Computed values

a photodiode's simulation (drift-diffusion, with HSE06's gap and AMSET on r²SCAN's bands) run on AlN (Pnnm), wavelength: 193, thickness: 2000, diameter: 80, bias: 5, gap: HSE06, bands: semilocal finished: quantum efficiency η at λ = 193 nm = 100 %
a photodiode's simulation (drift-diffusion, with HSE06's gap and AMSET on r²SCAN's bands) run on hexagonal BaAl2O4 (P63), wavelength: 193, thickness: 2000, diameter: 50, bias: 3, gap: HSE06, bands: semilocal finished: quantum efficiency η at λ = 193 nm = 27 %